Computed values

Fe$_{2}$Ni$_{3}$Al$_{5}$ (010) surface in C2/m, film thickness 4.0 Å | PBE (remark: doubtful) | electronic DOS in a window of about ±0.2 eV centered on the Fermi energy: 1.331 states/eV per atom
SnS2, Se substituting for S in a sheet, 1 in 24 | PBE | lattice parameter a: 3.701 angstrom | out-of-plane distance between the outermost atoms: 3.156 angstrom | average nearest-neighbor distance at the 3-coordinate dopant site: 2.714 angstrom | relative variation of the area per atom: 0.366 %
cubic Ag2O in Pn-3m, (111) surface, 10.9 Å film | MACE-MPA-0 (machine-learned potential) | specific surface energy: 0.50 J/m^2
TaWO$_{3}$ in Cm | revTPSS (remark: doubtful: it includes the strain energy of another functional's geometry) | formation enthalpy: -1.78 eV/atom
Ge3N4, (0001) film, about 8 Å thick, with As for the outermost N | RPBE | IP: 5.21 eV
Al5P3Sb2 in I-4m2 | PET-OMat-S+D3(BJ) (machine-learned potential) | bulk modulus B: 71 GPa
HfSn$_{3}$O$_{8}$ in P2/m, neutral vacant O site (site 4 of 4), calculated in a cell of 24 atoms | B3LYP | calculated maximum gap around the Fermi energy: 2.124 eV | calculated occupied-unoccupied gap: 2.124 eV
WMo$_{2}$VS$_{8}$ in Imm2, neutral vacant S site (site 2 of 4), 24-atom cell, chemical potentials of the pure elements | LDA (remark: doubtful: it includes the strain energy of another functional's geometry) | formation enthalpy: 3.30 eV
Ge$_{2}$Si in I$\bar{4}$m2, neutral vacant Si site, in the silicon-rich limit, using a cell of 30 atoms | WC (remark: doubtful: it includes the strain energy of another functional's geometry) | formation enthalpy: 2.72 eV
MgPb$_{4}$SnSe$_{5}$S in Pm | PBE | mass per unit volume: 6.943 g/cm3 | mean distance to the closest neighbouring atom: 2.900 angstrom | lattice parameter a: 7.411 angstrom | lattice constant b: 4.273 angstrom | unit-cell parameter c: 10.56 angstrom | angle between the a and c axes of the conventional cell: 90.76 degrees
wurtzite boron monophosphide (10$\bar{1}$0) surface, film thickness 13.8 Å | PBEsol | calculated band gap E$_{g}$: 0.39 eV; vs measured: bulk BP (zinc blende, F-43m): band gap = 2.0 eV
Ga$_{4}$AsPSb$_{2}$ in Pm, S at the P position, 1 in every 4 substituted | r2SCAN | lattice parameter a: 6.764 angstrom | lattice constant b: 4.187 angstrom | unit-cell parameter c: 7.108 angstrom | average nearest-neighbor distance at the 4-coordinate dopant site: 2.496 angstrom | change in cell volume per atom: 0.862 %
SnO in Pmn21, sheet, 2 layers | PBE+D3(BJ) (remark: doubtful) | out-of-plane distance between the outermost atoms: 8.470 angstrom
NaAgF$_{2}$ in P4/mmm | PBE+rVV10L | calculated band gap E$_{g}$: 0.34 eV
BaSrHfTiO$_{6}$ in F$\bar{4}$3m | PBE | total (electronic + ionic) dielectric constant: 134.7
NaAlGe (100) surface in P4/nmm, film thickness 8.4 Å | MS2 (remark: doubtful: it includes the strain energy of another functional's geometry) | specific surface energy: 0.63 J/m^2